Task: estimate the DFT-r2SCAN result for a (041)-oriented surface of Ti3Mo2Tc2 [Cmcm].
Answer: surface energy per unit area 2.80 J/m^2

Task: estimate the r2SCAN+rVV10 result for the (210) surface of B4AsP3 [Pmn21].
Answer: surface energy per unit area 1.69 J/m^2